DFT results

transition-state theory on optB88-vdW//r2SCAN+rVV10 gives the reaction [C8H18O3P]H* + Hf(NMe2)4 → [C8H18O3P]Hf(NMe2)3* + HNMe2 (Hf(NMe2)4 = tetrakis(dimethylamido)hafnium) at a full inhibitor layer of octylphosphonic acid (bound by OctPO3H2 → PC8H18O3* + ½ H2; 5.7 per nm²) on bare Ru(0001) (1.57 nm² cell, gas at 10 Pa) (remark: not checked against measurements; a lower path may exist; an inhibitor lifts off the surface, over an unknown barrier; from a constrained structure, not a true saddle; with estimated vibrations) a log10 of the rate constant of the reaction from the adsorbed state in s⁻¹ (250 °C) of -86.7. rev-vdW-DF2//r2SCAN+rVV10 predicts that Hf(NO3)4 adsorbed on a full inhibitor layer of (dimethylamino)trimethylsilane (bound by SiMe3(NMe2) + H* → SiC3H9* + C2H7N; 2.5 per nm²) on amorphous HfO2 with 6.7 OH per nm² (1.19 nm² cell) (remark: not checked against measurements; it binds more strongly between the inhibitors; one patch of a glass that a learned potential made) has a molecular adsorption energy (negative if bound) of -0.56 eV. optB88-vdW//r2SCAN+rVV10 predicts that the reaction O-H* + Mo(NtBu)2(NMe2)2 → O-Mo(NtBu)2(NMe2)* + HNMe2 (Mo(NtBu)2(NMe2)2 = bis(tert-butylimido)bis(dimethylamido)molybdenum) on disordered RuO2 layer on Ru(0001), with 3.8 OH per nm² (a model of ruthenium's native oxide) (1.57 nm² cell) (remark: r2SCAN+rVV10 missed its lab check on barriers; a lower path may exist; its electronic state is in doubt; one patch of a glass that a learned potential made) has a transition-state energy (relative to the separated reactants) of -2.38 eV. r2SCAN+rVV10 predicts that the reaction O-H* + RuCp2 → O-Ru(C5H5)* + CpH (RuCp2 = bis(cyclopentadienyl)ruthenium) on a-Si₂N₂O with mixed termination (1.7 NH₂ + 3.4 OH + 3.4 NH per nm²) (lateral cell area: 1.18 nm²) (remark: one patch of a glass that a learned potential made; the slab has a lower form) has a H-C distance at the transition state (a bond that the reaction forms) of 1.19 Å, a Ru-O distance at the transition state (a bond that the reaction forms) of 2.69 Å, a O-H distance at the transition state (a bond that the reaction breaks) of 1.52 Å, a Ru-C distance at the transition state (a bond that the reaction breaks, shortest of 5) of 2.18 Å, a Ru-C distance at the transition state (a bond that the reaction breaks, longest of 5) of 2.42 Å and a lower bound on the transition state's imaginary frequency of 486 cm-1. transition-state theory on r2SCAN+rVV10 gives the reaction WOCl4 → WOCl3* + Cl* at a full inhibitor layer of butanethiol (bound by BuSH → C4H9S* + ½ H2; 5.6 per nm²), less one molecule per cell, on TiN(100) (clean surface) (1.78 nm² supercell, gas pressure 10 Pa) (remark: not checked against measurements; a product has no bond to the surface, and might desorb; other bonds change too; the adsorbed precursor is ionized, so this holds only at about one per cell; the inhibitors move aside, over an unknown barrier; the product can fall back, so it assumes a further step that takes 1 s; the reference layer relaxed to a lower form; the top may be a constrained point on the way into the layer; with estimated vibrations) a log10 of the net rate per site in s⁻¹, ignoring competing reactions (250 °C) of -8.2, a log10 of the net rate per site in s⁻¹, ignoring competing reactions (400 °C) of -9.5 and a log10 of the net rate per site in s⁻¹, ignoring competing reactions (550 °C) of -10.4. rev-vdW-DF2//r2SCAN+rVV10 gives the reaction Mo(PhEt)(PhEt·H)* + H2 → MoH(PhEt)(PhEt·H)* + H* (with that H on an atom that held the fragment) on amorphous TiO2 with 4.1 OH per nm², carrying the product of O-H* + Mo(PhEt)2 → O-Mo(PhEt)(PhEt·H)* (1.46 nm² cell) (remark: not checked against measurements; a lower path may exist; one patch of a glass that a learned potential made; the precursor's own reaction is doubtful) an activation barrier (from the adsorbed state) of 1.33 eV and a transition-state energy (relative to the separated reactants) of 1.23 eV. r2SCAN+rVV10 gives MoCl5 adsorbed on a full inhibitor layer of phenylphosphonic acid (bound by PhPO3H2 → PC6H6O3* + ½ H2; 2.0 per nm²) on clean W(110) surface (lateral cell area: 1.48 nm²) (remark: the adsorbed precursor is ionized, so this holds only at about one per cell) a shortest distance from the molecule's Cl to an inhibitor's H of 2.06 Å, a height of the precursor's Mo above the undisturbed layer's top heavy atom of 1.6 Å and a net Bader charge of the adsorbed molecule of -0.79 e. transition-state theory on optB88-vdW//r2SCAN+rVV10 predicts that the reaction Ru(tmm)(CO)3 → Ru(tmm)(CO)2* + CO (Ru(tmm)(CO)3 = tricarbonyl(trimethylenemethane)ruthenium) at a full inhibitor layer of acetic acid (bound by AcOH + OH* → C2H3O2* + H2O; 4.1 per nm²) on amorphous MoO3 with 4.1 OH per nm² (a model of molybdenum's native oxide) (1.46 nm² cell, gas at 10 Pa) (remark: not checked against measurements; a structure isn't fully relaxed; one patch of a glass that a learned potential made; the reference layer relaxed to a lower form; with estimated vibrations) has a log10 of the rate constant of desorption of the gaseous product in s⁻¹ (250 °C) of 12.9. transition-state theory on r2SCAN+rVV10 predicts that H2 adsorbed on Si(100)-(2×1), with one H on each dimer atom, carrying the product of Si-H* + Ru(cymene)(chd) → Si-Ru(cymene)(chd·H)* (lateral cell area: 1.18 nm²) (remark: not checked against measurements; the precursor's own reaction is doubtful) has a log10 of the prefactor of molecular desorption in s⁻¹ (250 °C) of 11.9, a log10 of the rate constant of molecular desorption in s⁻¹ (150 °C) of 12.2, a log10 of the rate constant of molecular desorption in s⁻¹ (250 °C) of 12.2, a log10 of the rate constant of molecular desorption in s⁻¹ (350 °C) of 12.1 and a log10 of the rate constant of molecular desorption in s⁻¹ (450 °C) of 12.1. rev-vdW-DF2//r2SCAN+rVV10 gives the reaction O-H* + MoO2(acac)2 → O-MoO2(acac)* + Hacac (MoO2(acac)2 = bis(acetylacetonato)dioxomolybdenum) at a full inhibitor layer of bis(dimethylamino)dimethylsilane (bound by SiMe2(NMe2)2 + H* → SiC4H12N* + C2H7N; 1.8 per nm²) on amorphous Al₂O₃ with 7.2×10¹⁴ OH/cm² (lateral cell area: 1.11 nm²) (remark: not checked against measurements; a higher saddle may lie on the way; an unconfirmed saddle; crowded by its periodic images; one patch of a glass that a learned potential made; the slab has a lower form) an activation barrier (from the adsorbed state) of 0.94 eV. transition-state theory on optB88-vdW//r2SCAN+rVV10 gives the reaction C3H9Si* + HNMe2 → C5H15NSi + H* (HNMe2 = dimethylamine) at a full inhibitor layer of (dimethylamino)trimethylsilane (bound by SiMe3(NMe2) + H* → SiC3H9* + C2H7N; 0.7 per nm²) on methyl-functionalized amorphous SiO₂ (model of SiOCH) with 2.8 Si-CH₃/nm² and 1.4 OH/nm² (1.45 nm² supercell, gas pressure 10 Pa) (remark: r2SCAN+rVV10 missed its lab check on layers' densities and losses; a higher saddle may lie on the way; one patch of a glass that a learned potential made; the slab may have a lower form) a log10 of the net rate per site in s⁻¹, ignoring competing reactions (150 °C) of -9.2, a log10 of the net rate per site in s⁻¹, ignoring competing reactions (250 °C) of -7.6, a log10 of the net rate per site in s⁻¹, ignoring competing reactions (350 °C) of -6.5 and a log10 of the net rate per site in s⁻¹, ignoring competing reactions (450 °C) of -5.7. ωB97M-V//r2SCAN+rVV10 predicts that tricarbonyl(2,3-dimethylbutadiene)ruthenium adsorbed on amorphous Si₃N₄ surface with 4.3 F atoms and 4.3 NH groups per nm² (lateral cell area: 1.16 nm²) (remark: not checked against measurements; one patch of a glass that a learned potential made; the slab has a lower form) has a molecular adsorption energy (negative if bound) of -0.88 eV. transition-state theory on rev-vdW-DF2//r2SCAN+rVV10 gives the reaction TiI4 → TiI3* + I* at a full inhibitor layer of aniline (bound by aniline → C6H6N* + ½ H2; 5.4 per nm²) on clean Cu(111) surface (1.48 nm² supercell, gas pressure 10 Pa) (remark: not checked against measurements; from a constrained structure, not a true saddle; its electronic state is in doubt; the final products' energy is unknown; with estimated vibrations) a log10 of the net rate per site in s⁻¹, ignoring competing reactions (250 °C) of -37.8, a log10 of the net rate per site in s⁻¹, ignoring competing reactions (400 °C) of -29.5 and a log10 of the net rate per site in s⁻¹, ignoring competing reactions (550 °C) of -24.2. ωB97M-V//r2SCAN+rVV10 predicts that the reaction Si-H* + PH2(tBu) → Si-PH(tBu)* + H2 (PH2(tBu) = (tert-butyl)phosphine) on Si₀.₅Ge₀.₅(100)-(2×1) with the dangling bond of each dimer atom saturated by one H (lateral cell area: 1.22 nm²) (remark: not checked against measurements; one random arrangement of the alloy) has a reaction energy (from the separated reactants to the separated products) of -0.34 eV. optB88-vdW//r2SCAN+rVV10 gives MoF6 adsorbed on a full inhibitor layer of (dimethylamino)trimethylsilane (bound by SiMe3(NMe2) → SiC5H14N* + ½ H2; 2.0 per nm²) on clean Mo(110) surface (lateral cell area: 1.54 nm²) (remark: not checked against measurements) a molecular adsorption energy (negative if bound) of -2.30 eV. transition-state theory on rev-vdW-DF2//r2SCAN+rVV10 predicts that tricarbonyl(cycloheptatriene)molybdenum adsorbed on amorphous WO3 with 4.1 OH per nm² (a model of tungsten's native oxide) (1.46 nm² cell) (remark: not checked against measurements; one patch of a glass that a learned potential made) has a Arrhenius activation energy of molecular desorption (250 °C) of 0.69 eV, a log10 of the rate constant of molecular desorption in s⁻¹ (150 °C) of 10.0, a log10 of the rate constant of molecular desorption in s⁻¹ (250 °C) of 11.6 and a log10 of the rate constant of molecular desorption in s⁻¹ (350 °C) of 12.6. transition-state theory on r2SCAN+rVV10 predicts that the reaction C4H12NOSi* + H2 → C4H13NOSi + H* at a full inhibitor layer of bis(dimethylamino)dimethylsilane (bound by SiMe2(NMe2)2 + H* → SiC4H12N* + C2H7N; 2.8 per nm²) on (0001) surface of wurtzite CoO bearing 5.7 bridging OH groups per square nanometre, representing cobalt native oxide (1.40 nm² supercell, gas pressure 10 Pa) (remark: this method missed its lab check on layers' densities and losses) has a Arrhenius activation energy of the reaction from the adsorbed state (250 °C) of 0.73 eV, a log10 of the prefactor of the reaction from the adsorbed state in s⁻¹ (250 °C) of 9.4, a log10 of the rate constant of the reaction from the adsorbed state in s⁻¹ (250 °C) of 2.4, a log10 of the reverse rate constant in s⁻¹ (250 °C) of 12.9, a Arrhenius activation energy of desorption of the gaseous product (250 °C) of 0.97 eV and a log10 of the prefactor of desorption of the gaseous product in s⁻¹ (250 °C) of 20.0. optB88-vdW//r2SCAN+rVV10 gives the reaction Ru(cymene)(chd·H)* + H2 → Ru(chd·H)(H2)* + cymene (with the co-reactant's H-H bond parted) on a-Ta₂O₅:OH (4.7 per nm²) with O-Ru(cymene)(chd·H)* from the O-H* + Ru(cymene)(chd) step (lateral cell area: 1.27 nm²) (remark: not checked against measurements; a lower path may exist; an approximate top, which may be no true saddle; an unconfirmed saddle; one patch of a glass that a learned potential made; the slab has a lower form) an activation barrier (from the adsorbed state) of 1.08 eV and a transition-state energy (relative to the separated reactants) of 0.93 eV. r2SCAN+rVV10 predicts that the reaction Hf(NMe2)4 → C8H23HfN4* + H* (by C-H scission; Hf(NMe2)4 = tetrakis(dimethylamido)hafnium) at a full inhibitor layer of (dimethylamino)trimethylsilane (bound by SiMe3(NMe2) → SiC5H14N* + ½ H2; 2.0 per nm²) on clean Rh(111) surface (lateral cell area: 0.99 nm²) (remark: r2SCAN+rVV10's magnetism here may be an artefact) has a Bader charge of the reacting Rh atom at the transition state of 0.02 e, a Bader charge of the reacting C atom at the transition state of 0.32 e and a Bader charge of the reacting H atom at the transition state of -0.04 e. transition-state theory on r2SCAN+rVV10 gives the reaction Ru(tmm)(CO)3 → RuC7H6O3* (in which the surface's O-H bond parts; Ru(tmm)(CO)3 = tricarbonyl(trimethylenemethane)ruthenium) at a full inhibitor layer of (dimethylamino)trimethylsilane (bound by SiMe3(NMe2) + H* → SiC3H9* + C2H7N; 2.8 per nm²) on ZnO(0001) (wurtzite, hydroxylated, bridging OH 5.6/nm²) (1.44 nm² supercell, gas pressure 10 Pa) (remark: not checked against measurements; the polar slab has an unscreened field; the product can fall back, so it assumes a further step that takes 1 s; with estimated vibrations) a log10 of the net rate per site in s⁻¹, ignoring competing reactions (150 °C) of -27.8, a log10 of the net rate per site in s⁻¹, ignoring competing reactions (250 °C) of -25.4 and a log10 of the net rate per site in s⁻¹, ignoring competing reactions (350 °C) of -23.8.